Calculated properties

At the B3LYP-D4/C-PCM with no outer waters level, aqueous [Sc(C3H2O4)(H2O)4]⁺ (octahedral, singlet, ligand bound by 2 carboxyl O; ligand, in any protonation state: malonate) shows an internuclear distance between the most positively charged H and the O bonded to it of 0.971 Å, a zero-point energy of 394.5 kJ/mol and a coordination number of scandium of 6. At the r2SCAN level, Be1 Rh1 [#221] shows an a of 2.765 Å. Measurements on it find a = 2.74 Å (B2). At the transition-state theory on r²SCAN+rVV10 level, (1,3-cyclohexadiene)(p-cymene)ruthenium adsorbed on a-Si3N4 with 4.3 NH2/nm² and 4.3 NH/nm² (surface cell area 1.16 nm², p = 10 Pa) (remark: not checked against measurements; one patch of a glass that a learned potential made; the slab has a lower form) shows a log₁₀ of the equilibrium fractional surface coverage of the undissociated molecule at 250 °C, reactions excluded of -5.3. According to DD-PBE0, the Cl_O defect in amorphous InGaZnO4 with a low mass density of 5.53 g cm⁻³ (parent site O, CN = 3: Ga (1.86 Å), Zn (1.96 Å), In (2.11 Å)) (remark: a learned potential made the glass; not checked against measurements; one site in one model) has a (-1/+1) defect level below the bottom of the conduction band of 0.16 eV. At the PBEsol + dilute-defect thermodynamics with r²SCAN vibrations level, Sc_Al–Al_i defect pair in Al2 Sc1 [#227] (lowest-energy configuration found) (remark: not checked against measurements) shows a log10 of the equilibrium defect concentration per lattice site at 400 °C in the stoichiometric crystal of -28.5, a base-10 logarithm of the equilibrium number of defects per lattice site at 400 °C in off-stoichiometric material with 0.2 at.% excess aluminum of -33.1 and a base-10 logarithm of the equilibrium number of defects per lattice site at 400 °C in off-stoichiometric material with 0.2 at.% excess scandium of -23.9. According to RPBE, the (50-52) twin boundary in WC-type TaN (remark: not checked against measurements; a lower structure may exist) has a grain boundary energy of 2.450 J/m2. According to r²SCAN+rVV10, the polar Pca2₁ phase of Hf0.5Zr0.5O2 with 3.12 cat.% Mg and compensating vacancies on 1.56% of O sites (Zr16Hf15MgO63 SQS (one configuration), (001) film, in-plane strain +3% biaxial, single domain, long axis labelled 1, polarization axis labelled 3 with its sense taken from the fluorite parent) (remark: not checked against measurements) has a clamped-film piezoelectric coefficient d33,f along the film normal of -7.22 pm/V. According to CCSD(T)//PBE0-D3(BJ), the gas-phase reaction [GaCl2(OMe)]2 → 2 GaCl2(OMe) (remark: not checked against measurements) has a dissociation enthalpy ΔH at 298 K of 229.9 kJ/mol. According to RPBE//rev-vdW-DF2, the reaction TaBr5* + Al* → TaBr4* + AlBr* on Al-terminated Al3Ta(110) (remark: this method puts whole depositions too far uphill; the surface itself rearranges) has a surface reaction energy ΔE, each adsorbate in its own cell of -0.83 eV. At the ωB97X-D3(BJ) level, gaseous AlI3 (name: aluminium triiodide) shows a harmonic vibrational frequency of mode 1 of 6 (ascending order) of 64 cm-1, a harmonic vibrational frequency of mode 2 of 6 (ascending order) of 64 cm-1, a harmonic vibrational frequency of mode 3 of 6 (ascending order) of 148 cm-1, a harmonic vibrational frequency of mode 4 of 6 (ascending order) of 172 cm-1, a harmonic vibrational frequency of mode 5 of 6 (ascending order) of 462 cm-1 and a harmonic vibrational frequency of mode 6 of 6 (ascending order) of 462 cm-1. According to RPBE, an individual Cl atom on the (111) surface of Ir (remark: the same calculation in r2SCAN+rVV10 missed its lab check on barriers) has an activation energy for adatom hopping along the easiest direction of 0.126 eV. According to rev-vdW-DF2//r²SCAN+rVV10, HF adsorbed on GaN(0001) with NH2 on 3/4 of the top Ga atoms and NH3 on the remaining 1/4 (coverage 0.95 per nm², reacted: split into F (on Ga) and H (on N), 1 F-H bond opened) (remark: not checked against measurements; the slab has an unscreened polarization field; other products may be lower) has a reactive chemisorption energy, gas-phase reference (negative = exothermic) of -1.36 eV.